Within HSEsol+SOC, La2PdZnAs2O2 (P-4m2, #115) (+1.6% uniaxial strain along [100]) is found to have an electronic DOS in a window of about ±0.2 eV centered on the Fermi energy of 0.336 states/eV per atom, a total energy per atom referenced to zero strain of 1.668 meV/atom and a uniaxial stress (+ tensile, − compressive) of 1.871 GPa.
CaLa2Ni2 (P2/m) was studied in OFR2, where its mean atomic volume equals 26 Å3/atom.
Rb2CaZnF6 (Fm-3m, #225) (on the lattice of Rb2CaCdF6) was studied in DFT (r2SCAN), where its static dielectric constant κ equals 12.
Within hybrid DFT (HSE06), Ag2SnSTe2 (Cmc21, #36) is found to have a computed Eg (direct) of 0.649 eV.
Ca2TeBr2 (C2/m, #12) was studied in rVV10, where its Γ-point frequency of the computational cell's topmost phonon branch equals 225.9 cm⁻¹.
Within revM06, ordered Cd0.25Hg0.75Te (R3m, #160) is found to have a computed band gap of 1.4 eV.
Within DFT (r2SCAN), Hf2WAl3 (R-3m, #166) (+3% uniaxial strain along [0001]) is found to have a mean atomic volume of 18 Å3/atom.
FrSr2F5 (I4/mmm) was studied in DFT-PBEsol (remark: doubtful), where its hole effective mass mh* harmonically averaged over directions equals 3.338 m₀.